Calculated properties

We ran HISS + one-dimensional multiphonon theory with HSE06 coupling on the C self-interstitial complexed with O at an interstitial site (C_i–O_i) in 4H-carborundum (spin magnetic moments of 0 and 1 μB in charge states +2 and +1, respectively) (remark: from an extrapolated curve; other routes probably dominate; such values missed their lab check badly, and real capture can be far faster) and found that its direct NMP electron capture cross section, 300 K, charge state +2 is 3.7e-24 cm².
When Ca replacing Ga complexed with a Ga vacancy defect (CaGa–VGa) in beta-gallia (space group C2/m, #12) (4-fold O-coordinated Ga site (mean distance 1.84 Å) and 6-fold O-coordinated Ga site (mean distance 2.00 Å), total magnetic moment 1 μB for q = +1 and 2 μB for q = 0) is calculated with DD-r2SCAN + one-dimensional multiphonon theory with HSE06 coupling (remark: the same atoms are lower as another defect; the spin is unsure; may be a broken-symmetry spin state; the host also self-traps holes; from an extrapolated curve; such values missed their lab check badly, and real capture can be far faster), the direct NMP hole capture cross section, 300 K, charge state 0 is 2.9e-16 cm².
When substitutional N complexed with O at an interstitial site (N_Si–O_i) in elemental silicon (spin magnetic moments of 1 and 0 μB in charge states 0 and -1, respectively) is calculated with HSE06 + one-dimensional multiphonon theory (remark: such values missed their lab check badly, and real capture can be far faster), the direct NMP electron capture cross section, 300 K, charge state 0 is 3.2e-14 cm², the direct NMP electron capture cross section, 150 K, charge state 0 is 5.8e-14 cm², the direct NMP electron capture cross section, 450 K, charge state 0 is 2.2e-14 cm², the direct multiphonon electron capture coefficient at 300 K for the defect in charge state 0 is 6.7e-07 cm³/s and the activation energy of the electron capture cross-section near 300 K, charge state 0 is -0.02 eV.